## amorphous 5:1:6 indium-gallium-zinc oxide, In atom (bonded to 5 O; 3.56 Å from the defect) at an O vacancy holding one H (charge -1; as H on metal; the missing O was bonded to 2 In and 1 Ga; nearest metals Ga at 1.6 Å, In at 1.7 Å, In at 2.4 Å, Zn at 3.3 Å and Zn at 3.7 Å)
LAK on r2SCAN geometries results
remark: such values missed their lab check, which had only other elements; a learned potential made the glass; it may ionize in a larger cell; metals trap two of the electrons, and in HSE06 such forms are almost never as stable as charge +1; the sign means little, as η is near 1
QCC C_Q for In-115: -275 MHz

## amorphous 2:1:2 indium-gallium-zinc oxide, In atom (with a share of the trapped electrons; neighbours O at 2.15, 2.18, 2.26, 2.28 and 2.41 Å; nearest metal In at 2.98 Å; 2.29 Å from the defect) at an O vacancy holding one H (charge -1; as H on metal; the missing O was bonded to 3 In and 1 Zn; nearest metals In at 1.8 Å, In at 2.2 Å, Zn at 2.2 Å, In at 2.3 Å and Zn at 3.7 Å)
LAK on r2SCAN geometries results
remark: such values missed their lab check, which had only other elements; a learned potential made the glass; it may ionize in a larger cell; metals trap two of the electrons, and in HSE06 such forms are almost never as stable as charge +1
QCC C_Q for In-115: 188 MHz
asymmetry parameter η of the electric field gradient tensor: 0.27

## amorphous 10:1:1 indium-gallium-zinc oxide, In atom (bonded to 5 O at 2.11 to 2.18 Å), defect-free, quenched sample 7
r2SCAN with semicore states results
remark: such values missed their lab check, which had only other elements; a learned potential made the glass
QCC C_Q for In-115: 237 MHz

## a-InZnO (In:Zn = 1:2), In atom (bonded to 5 O; 3.96 Å from the defect) at an O vacancy with one H 2.4 Å away (charge -1; as H on metal; the missing O was bonded to 2 In and 2 Zn; the metals nearest to the vacant site are In at 1.8 Å, Zn at 2.2 Å, In at 2.4 Å, Zn at 2.4 Å and Zn at 3.5 Å)
LAK on r2SCAN geometries results
remark: such values missed their lab check, which had only other elements; a learned potential made the glass; it may ionize in a larger cell; metals trap two of the electrons, and in HSE06 such forms are almost never as stable as charge +1
QCC C_Q for In-115: 282 MHz

## a-InGaO (In:Ga = 2:1), In atom (bonded to 6 O at 2.13 to 2.34 Å), defect-free, quenched sample 5
LAK on r2SCAN geometries results
remark: such values missed their lab check, which had only other elements; a learned potential made the glass
QCC C_Q for In-115: 141 MHz

## amorphous 2:3:1 indium-gallium-zinc oxide, In atom (bonded to 5 O at 2.09 to 2.24 Å), defect-free, quenched sample 8
LAK on r2SCAN geometries results
remark: such values missed their lab check, which had only other elements; a learned potential made the glass
QCC C_Q for In-115: 166 MHz

## amorphous In-Ga oxide (In:Ga = 1:2), In atom (with a share of the trapped electrons; neighbours O at 2.11, 2.12, 2.24 and 2.24 Å; nearest metal Ga at 2.64 Å; 1.62 Å from the defect) at an O vacancy (charge 0; the missing O was bonded to 2 In and 1 Ga; nearest metals In at 1.6 Å, Ga at 1.8 Å, In at 2.7 Å, Ga at 3.0 Å and Ga at 3.3 Å)
LAK on r2SCAN geometries results
remark: such values missed their lab check, which had only other elements; a learned potential made the glass
QCC C_Q for In-115: -226 MHz
asymmetry parameter η of the electric field gradient tensor: 0.57

## amorphous In2O3, In atom (neighbours O at 2.05, 2.11, 2.16 and 2.19 Å; H at 1.88 Å; nearest metal In at 3.25 Å; 1.88 Å from the defect) at interstitial H (charge -1; as H on metal; nearest metals In at 1.9 Å, In at 2.7 Å, In at 2.9 Å, In at 3.1 Å and In at 3.2 Å)
LAK on r2SCAN geometries results
remark: such values missed their lab check, which had only other elements; a learned potential made the glass; usually not the lowest form at this charge
QCC C_Q for In-115: 188 MHz
asymmetry parameter η of the electric field gradient tensor: 0.72

## a-InZnO (In:Zn = 5:1), In atom (bonded to 5 O; 3.97 Å from the defect) (the lower in coupling of 2 such) at an O vacancy holding one H (charge +1; as H on metal; the missing O was bonded to 3 In and 1 Zn; nearest metals In at 1.8 Å, In at 2.0 Å, Zn at 2.2 Å, In at 2.4 Å and In at 3.4 Å)
HSE06 on r2SCAN geometries results
remark: such values missed their lab check, which had only other elements; a learned potential made the glass; includes a lasting rearrangement of the glass
QCC C_Q for In-115: -203 MHz

## amorphous In-Ga-Zn oxide (In:Ga:Zn = 3:2:1), In atom (bonded to 5 O; to 6 O without the defect; 2.61 Å from the defect) at an O vacancy holding one H (charge -1; as H on metal; the missing O was bonded to 2 In, 1 Ga and 1 Zn; nearest metals Zn at 1.8 Å, Ga at 2.0 Å, In at 2.2 Å, In at 2.6 Å and In at 3.3 Å)
LAK on r2SCAN geometries results
remark: such values missed their lab check, which had only other elements; a learned potential made the glass; it may ionize in a larger cell; metals trap two of the electrons, and in HSE06 such forms are almost never as stable as charge +1; includes a lasting rearrangement of the glass
QCC C_Q for In-115: 251 MHz

## amorphous 1:2:1 indium-gallium-zinc oxide, In atom (with a share of the trapped electrons; neighbours O at 2.13, 2.19, 2.23, 2.30 and 2.47 Å; nearest metal Zn at 2.66 Å; 2.08 Å from the defect) at an O vacancy (charge 0; the missing O was bonded to 2 In, 1 Ga and 1 Zn; nearest metals Zn at 1.7 Å, In at 2.1 Å, In at 2.1 Å, Ga at 2.5 Å and In at 3.3 Å)
r²SCAN results
remark: such values missed their lab check, which had only other elements; a learned potential made the glass
QCC C_Q for In-115: -88 MHz
asymmetry parameter η of the electric field gradient tensor: 0.50

## amorphous 3:1:1 indium-gallium-zinc oxide, In atom (bonded to 5 O; 3.49 Å from the defect) at an O vacancy with one H 4.0 Å away (charge -1; as H on metal; the missing O was bonded to 2 In and 2 Zn; the metals nearest to the vacant site are Ga at 1.6 Å, In at 1.6 Å, Zn at 2.1 Å, Ga at 3.2 Å and Zn at 3.4 Å)
LAK on r2SCAN geometries results
remark: such values missed their lab check, which had only other elements; a learned potential made the glass; it may ionize in a larger cell; metals trap two of the electrons, and in HSE06 such forms are almost never as stable as charge +1
QCC C_Q for In-115: 182 MHz

## amorphous In-Ga oxide (In:Ga = 3:1), In atom (bonded to 5 O at 2.00 to 2.25 Å), defect-free, quenched sample 5
LAK on r2SCAN geometries results
remark: such values missed their lab check, which had only other elements; a learned potential made the glass
QCC C_Q for In-115: 317 MHz

## a-InGaO (In:Ga = 1:5), In atom (bonded to 6 O; 3.72 Å from the defect) at an O vacancy (charge +2; the missing O was bonded to 3 Ga; nearest metals Ga at 1.6 Å, Ga at 2.0 Å, Ga at 2.1 Å, In at 2.9 Å and Ga at 3.6 Å)
r²SCAN results
remark: such values missed their lab check, which had only other elements; a learned potential made the glass
QCC C_Q for In-115: -290 MHz
asymmetry parameter η of the electric field gradient tensor: 0.34

## amorphous In-Ga oxide (In:Ga = 1:1), In atom (bonded to 6 O at 2.09 to 2.33 Å), defect-free, quenched sample 5
r2SCAN with semicore states results
remark: such values missed their lab check, which had only other elements; a learned potential made the glass
QCC C_Q for In-115: 200 MHz

## amorphous In-Zn oxide (In:Zn = 2:1), In atom (with a share of the trapped electrons; neighbours O at 2.10, 2.10 and 2.14 Å; nearest metal In at 2.84 Å; 1.42 Å from the defect) at an O vacancy (charge 0; the missing O was bonded to 4 In; nearest metals In at 1.4 Å, In at 2.0 Å, In at 2.4 Å, In at 2.8 Å and Zn at 3.7 Å)
LAK on r2SCAN geometries results
remark: such values missed their lab check, which had only other elements; a learned potential made the glass
QCC C_Q for In-115: 211 MHz
asymmetry parameter η of the electric field gradient tensor: 0.26

## amorphous In-Ga-Zn oxide (In:Ga:Zn = 5:1:3), In atom (bonded to 5 O; 3.55 Å from the defect) at an O vacancy holding one H (charge +1; as H on metal; the missing O was bonded to 2 In and 2 Zn; nearest metals Zn at 1.8 Å, In at 2.2 Å, In at 2.2 Å, Zn at 2.9 Å and Zn at 3.5 Å)
r²SCAN results
remark: such values missed their lab check, which had only other elements; a learned potential made the glass
QCC C_Q for In-115: -158 MHz
asymmetry parameter η of the electric field gradient tensor: 0.79

## amorphous In-Ga-Zn oxide (In:Ga:Zn = 3:1:2), In atom (bonded to 5 O; 2.51 Å from the defect) at interstitial H (charge +1; as a hydroxyl; nearest metals Zn at 2.4 Å, In at 2.5 Å, Zn at 2.7 Å, In at 2.8 Å and Ga at 2.8 Å)
r²SCAN results
remark: such values missed their lab check, which had only other elements; a learned potential made the glass
QCC C_Q for In-115: -185 MHz
asymmetry parameter η of the electric field gradient tensor: 0.85

## amorphous 2:1:3 indium-gallium-zinc oxide, In atom (bonded to 4 O at 2.04 to 2.17 Å), defect-free, quenched sample 3
LAK on r2SCAN geometries results
remark: such values missed their lab check, which had only other elements; a learned potential made the glass
QCC C_Q for In-115: 180 MHz

## amorphous 1:3:6 indium-gallium-zinc oxide, In atom (bonded to 5 O at 2.10 to 2.18 Å), defect-free, quenched sample 5
LAK on r2SCAN geometries results
remark: such values missed their lab check, which had only other elements; a learned potential made the glass
QCC C_Q for In-115: 327 MHz

## a-InZnO (In:Zn = 1:3), In atom (bonded to 5 O at 2.10 to 2.12 Å), defect-free, quenched sample 5
LAK on r2SCAN geometries results
remark: such values missed their lab check, which had only other elements; a learned potential made the glass
QCC C_Q for In-115: 175 MHz

## a-InZnO (In:Zn = 1:1), In atom (bonded to 5 O; 3.18 Å from the defect) at interstitial H (charge -1; as a hydroxyl; nearest metals In at 2.5 Å, In at 2.7 Å, In at 2.8 Å, In at 2.8 Å and In at 3.1 Å)
LAK on r2SCAN geometries results
remark: such values missed their lab check, which had only other elements; a learned potential made the glass; it may ionize in a larger cell; metals trap two of the electrons, and in HSE06 such forms are almost never as stable as charge +1
QCC C_Q for In-115: -75 MHz

## amorphous 1:4:1 indium-gallium-zinc oxide, In atom (bonded to 6 O; 3.82 Å from the defect) at an O vacancy (charge 0; the missing O was bonded to 1 In, 1 Ga and 2 Zn; nearest metals Zn at 1.7 Å, In at 1.7 Å, Zn at 1.8 Å, Ga at 2.4 Å and Ga at 3.6 Å)
HSE06 on r2SCAN geometries results
remark: such values missed their lab check, which had only other elements; a learned potential made the glass
QCC C_Q for In-115: 288 MHz

## amorphous 1:1:4 indium-gallium-zinc oxide, In atom (neighbours O at 2.06, 2.15, 2.23, 2.23 and 2.39 Å; H at 1.83 Å; nearest metal Zn at 3.03 Å; 1.83 Å from the defect) at interstitial H (charge -1; as H on metal; nearest metals In at 1.8 Å, In at 2.1 Å, Zn at 2.2 Å, Zn at 2.4 Å and Zn at 3.2 Å)
r²SCAN results
remark: such values missed their lab check, which had only other elements; a learned potential made the glass; usually not the lowest form at this charge; the sign means little, as η is near 1
QCC C_Q for In-115: -288 MHz
asymmetry parameter η of the electric field gradient tensor: 0.90

## amorphous In-Ga-Zn oxide (In:Ga:Zn = 4:1:1), In atom (bonded to 5 O; 3.90 Å from the defect) at an O vacancy with one H 3.6 Å away (charge -1; as H on metal; the missing O was bonded to 2 In, 1 Ga and 1 Zn; the metals nearest to the vacant site are Zn at 1.8 Å, In at 1.8 Å, Zn at 2.5 Å, In at 2.7 Å and In at 3.5 Å)
LAK on r2SCAN geometries results
remark: such values missed their lab check, which had only other elements; a learned potential made the glass; it may ionize in a larger cell; metals trap two of the electrons, and in HSE06 such forms are almost never as stable as charge +1
QCC C_Q for In-115: -220 MHz

## amorphous 1:3:2 indium-gallium-zinc oxide, In atom (bonded to 5 O at 2.04 to 2.17 Å), defect-free, quenched sample 6
LAK on r2SCAN geometries results
remark: such values missed their lab check, which had only other elements; a learned potential made the glass
QCC C_Q for In-115: 281 MHz

## amorphous In-Ga-Zn oxide (In:Ga:Zn = 2:1:1), In atom (bonded to 6 O; 3.26 Å from the defect) at an O vacancy holding one H (charge -1; as H on metal; the missing O was bonded to 1 In and 2 Ga; nearest metals Ga at 1.9 Å, Ga at 2.0 Å, In at 2.3 Å, In at 3.0 Å and Zn at 3.5 Å)
r²SCAN results
remark: such values missed their lab check, which had only other elements; a learned potential made the glass; it may ionize in a larger cell; metals trap two of the electrons, and in HSE06 such forms are almost never as stable as charge +1
QCC C_Q for In-115: -172 MHz
asymmetry parameter η of the electric field gradient tensor: 0.54

## amorphous 2:2:1 indium-gallium-zinc oxide, In atom (bonded to 6 O; 3.90 Å from the defect) at interstitial H (charge +1; as a hydroxyl; nearest metals In at 2.7 Å, Zn at 2.9 Å, In at 3.0 Å, Zn at 3.0 Å and In at 3.0 Å)
HSE06 on r2SCAN geometries results
remark: such values missed their lab check, which had only other elements; a learned potential made the glass; includes a lasting rearrangement of the glass; the sign means little, as η is near 1
QCC C_Q for In-115: 223 MHz